| Formula | Space group | Functional | Formation energy from the elements [eV per atom] |
|---|---|---|---|
| BaBi2CdHg | #62 | r²SCAN | -0.5 |
| CuGa2Ho3Mg3 | #189 | r²SCAN | -0.5 |
| ordered Cs0.5Li0.5AuS | #66 | PBEsol | -0.7 |
| PaOF3 | R-3c | r²SCAN | -4.0 |